Simulation summary

| Compound | Symmetry | Case | Functional | Remark | Result |
|---|---|---|---|---|---|
| adsorbate-free Ni(111) surface | - | ordered monolayer of the phosphonic acid C12H24F3O3P (R-PO(OH)2 → RPO3H* + ½ H2, R = 12,12,12-trifluorododecyl), 4.81 × 10¹⁴ molecules/cm², 1 per cell | optB88-vdW on rev-vdW-DF2 geometries | not checked against measurements | reaction energy per molecule (from the uncoated surface and the gas, negative if favourable) -2.89 eV |
| monoclinic hafnium oxide | No. 14 | Lu–Lu complex (Lu_Hf–Lu_Hf), charge -1, spin 1/2, about C1 symmetry, nucleus: O with 1 Hf at 2.10 Å and 2 Lu at 2.23 to 2.30 Å, with the most spin | PBEsol on HSE06 geometries | this charge is never the stable one | isotropic ¹⁷O hyperfine coupling a -18.6 MHz; axial ¹⁷O hyperfine coupling b (A∥ = a + 2b) -75.8 MHz; quadrupole coupling eQVzz/h of ¹⁷O -8.83 MHz; net spin on the atom (in its Voronoi cell) 0.519 electrons |
| fluorinated α-phase Al₂O₃(0001) with 15.3 F per square nanometre | - | reaction Al(dmae)3* → Al vacancy + Al(dmae)3(g) (dmae = 2-dimethylaminoethoxide) at a top Al atom (originally bonded to 3 O and 3 F), 1.37 nm² supercell | HSE06-D3(BJ)//r2SCAN+rVV10 | not checked against measurements; a state may be metastable; crowded by its periodic images | desorption energy of the etch product 3.48 eV |
| Si₄O₅N₂/Si(001) stack | - | O atom (bonded to 1 B at 1.37 Å and 1 Si at 1.66 Å with an angle of 144°; bonded to the added B; 5.4 Å into the amorphous Si4O5N2 from the interface) at a Si dangling bond (backed by two N and one O) with B in place of the Si (charge 0; 4.0 Å into the amorphous Si4O5N2 from the interface) in a stack | HSE06 ΔSCF | atoms' shifts narrowly missed their lab check; one small model of the interface | core-level O 1s binding-energy shift (relative to the same atom without the defect) 0.11 eV |
| AlN(0001), with three F for every four top Al atoms | - | reaction Al* + F* + Zn(C2H5)2(g) → Al(C2H5)* + ZnF(C2H5)(g) at a top Al atom (originally bonded to 3 N and 3 F), 1.33 nm² cell | HSE06-D3(BJ)//r2SCAN+rVV10 | not checked against measurements; the polar slab has an unscreened field | reaction energy of the ligand's uptake 0.25 eV |
| amorphous In-Zn oxide (In:Zn = 1:5) | - | O atom (bonded to 4 Zn; 4.00 Å from the defect) at interstitial H (charge -1; as H on metal; nearest metals Zn at 1.7 Å, Zn at 1.7 Å, Zn at 1.9 Å, Zn at 3.1 Å and Zn at 3.2 Å) | r2SCAN | not checked against measurements; a learned potential made the glass; usually not the lowest form at this charge; without the cell's charged background, about 0.2 eV higher per unit of positive charge; with the core hole its sign may differ | initial-state O 1s binding-energy shift (relative to its element's mean in the defect-free film) 0.32 eV; initial-state O 1s binding-energy shift (relative to the same atom without the defect) 0.22 eV |
| amorphous Ga-Zn oxide (Ga:Zn = 2:1) | - | Zn atom (bonded to 4 O at 1.92 to 2.01 Å), defect-free, quenched sample 8 | r2SCAN | such values missed their lab check; a learned potential made the glass | quadrupole coupling C_Q of ⁶⁷Zn 20.3 MHz; field-gradient asymmetry η 0.22 |
| hydroxylated α-cristobalite SiO₂(101) (single silanols, 4.9 OH/nm²) | - | C atom (bonded to 3 H and C; one of 6 alike) of intact adsorbed Al(iPr)3, coverage 0.61 × 10¹⁴ cm⁻² | r2SCAN ΔSCF on r2SCAN+rVV10 geometries | its lab check passed, but had no case like this | core-level C 1s binding energy (from the vacuum level of the adsorbate-free surface, calibrated to one measured line) 289.22 eV |
| H* release from Mo((CH₃)₃CN)2(N(CH₃)₂)2* to form Mo(CH₃C(CH₂)(CH₃)N)((CH₃)₃CN)(N(CH₃)₂)2* on Mo(321) bearing a coadsorbed O layer of 7.8 atoms per nm² | - | supercell area of 1.67 nm² | rev-vdW-DF2 | the layer rearranges into a higher form than its reference, and a lower one may exist | C-H distance in the transition state (breaking bond) 1.57 Å; magnitude of the transition state's imaginary frequency (rigid slab) 1137 cm-1; net Bader charge on the adsorbate in the transition state -1.46 e; zero-point correction to the forward barrier -0.17 eV |
| aqueous oxidation of the Si-Sb bond of SiH2(OH)-SbH2 (a cluster model of antimony-doped silicon) by peracetic acid | - | reactants plus 3 explicit H2O, etchant conc. 1 M, multistep oxidative route | r2SCAN-D4/SMD//B3LYP-D4 | this method missed its lab check | Gibbs energy barrier at 25 °C (largest rise from the reactants or any minimum reached first) 61.4 kJ/mol; log10 of the Eyring rate per bond in s⁻¹ (25 °C, 1 mol/L of etchant) 2.0 |
| F⁻ attack on a SiF₃-OSi(OH)₃ cluster representing SiO₂ with Si–O bond rupture in aqueous medium | - | associative attack at 1 molar etchant, with 2 more water molecules included explicitly | PBE0-D3(BJ)/SMD//B3LYP-D4 | this method missed its lab check | Gibbs energy of the product complex relative to the separated reactants (25 °C) -44.0 kJ/mol |
| Al₇BN₈ | No. 8 | substitutional Br on the N site, ordered alloy, substitution at a 2a site surrounded by 1 boron and 3 aluminum atoms, on average 1.83 Å away | r2SCAN | this charge state isn't settled | distance from the Br atom to its nearest neighbour, Al (charge +2) 2.29 Å; displacement of the Br atom from the lattice site (charge +2) 0.15 Å; distance from the Br atom to its nearest neighbour, Al (charge 0) 2.29 Å; displacement of the Br atom from the lattice site (charge 0) 0.06 Å; distance from the Br atom to its nearest neighbour, B (charge -2) 1.90 Å; displacement of the Br atom from the lattice site (charge -2) 1.79 Å |